DFT results

1. ilmenite-type MgGeO3 in R-3, No. 148: DFT-r2SCAN density 4.96 g/cm3, energy above the convex hull of competing phases 9 meV per atom, atomization energy per atom 5.16 eV atom⁻¹ [expt.: density = 4.97 g/cm³ (ilmenite)]
2. Pa4TiMo in P6/mmm: DFT-PBEsol density 14.61 g/cm3, energy above the convex hull of competing phases 48 meV per atom, density of states at the Fermi energy 0.99 per eV per atom
3. LaRu2Be6 in Cmmm: DFT-PBEsol density 5.83 g/cm3, energy above the convex hull of competing phases 195 meV per atom, density of states at the Fermi energy 0.45 per eV per atom
4. Hg9Al2Ge4F24 in P-3, No. 147: r2SCAN+rVV10 density 7.73 g/cm3, energy above the convex hull of competing phases 26 meV per atom, atomization energy per atom 3.60 eV atom⁻¹, density of states at the Fermi energy 0.06 per eV per atom
5. FeB-type MnB in Pnma: DFT-r2SCAN density 6.56 g/cm3, energy above the convex hull of competing phases -81 meV per atom, atomization energy per atom 5.18 eV atom⁻¹, density of states at the Fermi energy 0.19 per eV per atom [expt.: density = 6.45 g/cm³ (FeB type, directly measured, not X-ray, direct density measurement)]
6. KAl3SnP4 in P3m1, No. 156: r2SCAN+rVV10 density 2.87 g/cm3, energy above the convex hull of competing phases 26 meV per atom, atomization energy per atom 3.93 eV atom⁻¹
7. Rb3Ag in P21/m: DFT-r2SCAN density 2.29 g/cm3, energy above the convex hull of competing phases 43 meV per atom, atomization energy per atom 1.23 eV atom⁻¹, density of states at the Fermi energy 0.53 per eV per atom
8. In2Si2O7 in C2/m, No. 12: DFT-r2SCAN density 5.01 g/cm3, atomization energy per atom 5.60 eV atom⁻¹ [expt.: density = 5112 kg/m³]
9. GeAs2 in Pnma: r2SCAN+rVV10 density 5.17 g/cm3, energy above the convex hull of competing phases 104 meV per atom, atomization energy per atom 3.35 eV atom⁻¹
10. CoNiPt in Ama2, No. 40: DFT-r2SCAN density 13.99 g/cm3, energy above the convex hull of competing phases 48 meV per atom, atomization energy per atom 5.09 eV atom⁻¹, density of states at the Fermi energy 0.87 per eV per atom
11. CaSnN2 in R-3m: r2SCAN+rVV10 density 5.98 g/cm3, energy above the convex hull of competing phases -129 meV per atom, atomization energy per atom 4.52 eV atom⁻¹
12. Rb5TaTl2As4 in Pnma, No. 62: r2SCAN+rVV10 density 5.35 g/cm3, energy above the convex hull of competing phases -80 meV per atom, atomization energy per atom 3.03 eV atom⁻¹
13. VMo2Tc in Fm-3m, No. 225: DFT-r2SCAN density 9.64 g/cm3, energy above the convex hull of competing phases 112 meV per atom, atomization energy per atom 5.66 eV atom⁻¹, density of states at the Fermi energy 0.61 per eV per atom
14. CsCuO2 in Cmcm, No. 63: r2SCAN+U density 4.33 g/cm3, energy above the convex hull of competing phases -30 meV per atom
15. Rb3K3BaHfNb6O21 in R3, No. 146: DFT-r2SCAN density 5.58 g/cm3, energy above the convex hull of competing phases 16 meV per atom, atomization energy per atom 6.05 eV atom⁻¹
16. Na3Sc3Zr2O6N2 in R-3m: r2SCAN+rVV10 density 4.53 g/cm3, energy above the convex hull of competing phases 71 meV per atom, atomization energy per atom 6.23 eV atom⁻¹, density of states at the Fermi energy 0.13 per eV per atom
17. NaLi11Ag6BiSb5 in Pmm2, No. 25: DFT-r2SCAN density 5.78 g/cm3, energy above the convex hull of competing phases 27 meV per atom, atomization energy per atom 2.58 eV atom⁻¹
18. Ba2SrC6F5 in P6_3/mmc, No. 194: DFT-r2SCAN density 4.75 g/cm3, energy above the convex hull of competing phases 37 meV per atom, atomization energy per atom 6.25 eV atom⁻¹, density of states at the Fermi energy 0.12 per eV per atom
19. MoRe2N2 in R-3m, No. 166: vdW-DF-cx density 15.34 g/cm3, energy above the convex hull of competing phases 35 meV per atom, density of states at the Fermi energy 0.35 per eV per atom
20. Rb2Na2Se in R-3m, No. 166: DFT-r2SCAN density 2.19 g/cm3, atomization energy per atom 1.92 eV atom⁻¹, density of states at the Fermi energy 0.209 per eV per atom
21. SiTe2 in I-42d, No. 122: r2SCAN+rVV10 density 4.73 g/cm3, energy above the convex hull of competing phases 3 meV per atom, atomization energy per atom 3.35 eV atom⁻¹ [expt.: SiTe2 (phase not stated): density = 4.39 g/cm³]
22. BiNbMo4O16 in Pma2, No. 28: DFT-r2SCAN density 5.22 g/cm3, atomization energy per atom 5.56 eV atom⁻¹
23. Ta2V4O9 in P-1, No. 2: r2SCAN+U density 6.84 g/cm3, energy above the convex hull of competing phases 61 meV per atom
24. Cd2TaN3 in Cmc21: DFT-r2SCAN density 8.06 g/cm3, energy above the convex hull of competing phases 130 meV per atom, atomization energy per atom 4.50 eV atom⁻¹
25. Tl2CdTaS2 in R3m, No. 160: r2SCAN+rVV10 density 9.16 g/cm3, energy above the convex hull of competing phases 52 meV per atom, atomization energy per atom 4.05 eV atom⁻¹, density of states at the Fermi energy 0.30 per eV per atom
26. GaSbO4 in I4_1md, No. 109: DFT-r2SCAN density 6.58 g/cm3, atomization energy per atom 4.59 eV atom⁻¹ [expt.: GaSbO4 (rutile, P42/mnm): density = 6.54 g/cm³]
27. HgCdP4 in Pc: DFT-r2SCAN density 5.21 g/cm3, energy above the convex hull of competing phases 11 meV per atom, atomization energy per atom 2.62 eV atom⁻¹
28. Si2CTe in P-42_1m, No. 113: DFT-r2SCAN density 4.10 g/cm3, energy above the convex hull of competing phases 141 meV per atom, atomization energy per atom 4.87 eV atom⁻¹
29. TiTa14V3C9 in P3, No. 143: DFT-r2SCAN density 13.13 g/cm3, atomization energy per atom 8.01 eV atom⁻¹, density of states at the Fermi energy 0.20 per eV per atom
30. EuPdIn2 in Cmcm, No. 63: DFT-r2SCAN density 8.60 g/cm3, energy above the convex hull of competing phases -28 meV per atom, atomization energy per atom 3.49 eV atom⁻¹, density of states at the Fermi energy 0.58 per eV per atom
31. PtTl2 in Fm-3m, No. 225: DFT-r2SCAN density 13.60 g/cm3, energy above the convex hull of competing phases 5 meV per atom, atomization energy per atom 3.41 eV atom⁻¹, density of states at the Fermi energy 0.349 per eV per atom
32. LaCu2Be2C in I4/mmm, No. 139: DFT-r2SCAN density 5.92 g/cm3, energy above the convex hull of competing phases 139 meV per atom, atomization energy per atom 4.59 eV atom⁻¹, density of states at the Fermi energy 0.23 per eV per atom